Crystal  System  Theory  Remark  Result
non-crystalline GeSe2  reaction Ge-Se + HBr → Ge-Br + H-Se of one molecule with one Ge-Se bond, TS for attack on Ge with 4 Se ligands, at one bond of length 2.39 Å selected for a low transition state, leaving Se attached to 2 Ge at 103° relative to the bond  r2SCAN+rVV10  a learned potential made the glass; the highest of 3 saddles; a higher saddle may lie on the way  net Bader charge of the germanium atom under attack 0.97 e; net Bader charge on the departing Se -0.21 e; Bader charge q of the Br from the incoming molecule -0.55 e; QTAIM charge of the transferred H atom 0.10 e
non-crystalline GeO2  reaction Ge-O + HCl → Ge-Cl + H-O of one molecule with one Ge-O bond, at one typical 1.75 Å bond of the attacked GeO4 unit, leaving O shared by 2 Ge with a bond angle of 126°, product-state values  r2SCAN+rVV10  a learned potential made the glass  net Bader charge of the germanium atom under attack 2.38 e; net Bader charge on the departing O -1.21 e; Bader charge q of the Cl from the incoming molecule -0.48 e; QTAIM charge of the transferred H atom 0.64 e
non-crystalline GeSe  reaction Ge-Se + CH3OH → Ge-OCH3 + H-Se of one molecule with one Ge-Se bond, at one 2.41 Å bond picked for a low transition state and for a low product, with the attacked Ge bonded to 1 Se and 3 Ge, and the leaving Se to 2 Ge at an angle of 113° to the bond, at the transition state  r2SCAN+rVV10  a learned potential made the glass; the attacked bond doesn't fully break  net Bader charge of the germanium atom under attack 0.74 e; net Bader charge on the departing Se -0.42 e; Bader charge q of the O from the incoming molecule -1.16 e; QTAIM charge of the transferred H atom 0.19 e